First-principles data

tetragonal Zn₂PdZr₃ (#123) by PBEsol -> bulk modulus 128 GPa
monoclinic InZn₆Cu₆ (#12), In_Cu[0] (site 2 of 2), 26-atom cell by rev-vdW-DF2 -> density of states within about 0.4 eV of the Fermi level 0.230 states/eV per atom
monoclinic RbGeF₂Cl (#11), O_Cl, 1 in 6 by PBEsol -> substitution energy 0.31 eV
triclinic RuSc₅ (#2) by HISS -> volume 22.5 Å³/atom